Calculated properties

crystal & space group & case & method & theoretical lowest direct band-gap energy E$_{dir}$ [eV] \\
\hline
C$_{10}$H$_{6}$Te$_{2}$ & P$\bar{1}$ & at a pressure of 0.5 GPa & HSE12 & 3.045 \\